Computed values

PBE+D3 gives stannite-type copper cobalt tin sulphide (remark: D3 may have made this false) a calculated minimum vertical gap between the valence and conduction bands of 0.13 eV.
HSEsol gives foordite (tin niobate) a calculated minimum vertical gap between the valence and conduction bands of 2.60 eV.
HSEsol predicts that orthorhombic Sr2(VO)3(SeO3)5 (Pnma, No. 62) has a calculated minimum vertical gap between the valence and conduction bands of 3.91 eV.
QSGW with the vertex gives trigonal SrCd2Sb2 (P-3m1, No. 164) (on the r2SCAN+rVV10 structure) a calculated minimum vertical gap between the valence and conduction bands of 0.79 eV.
r2SCAN0 gives orthorhombic CsPbI2Br (Pnma, No. 62) a calculated minimum vertical gap between the valence and conduction bands of 3.25 eV.
r2SCANh predicts that orthorhombic molybdenum(II) iodide (Cmce, No. 64) has a calculated minimum vertical gap between the valence and conduction bands of 2.55 eV.
G0W0 from HSE06 gives antifluorite disodium selenide (Fm-3m, No. 225) (on the r2SCAN+rVV10 structure) a calculated minimum vertical gap between the valence and conduction bands of 4.41 eV.
AM05 gives titanite-type CaSi2O5 (C2/c, No. 15) a calculated minimum vertical gap between the valence and conduction bands of 5.22 eV.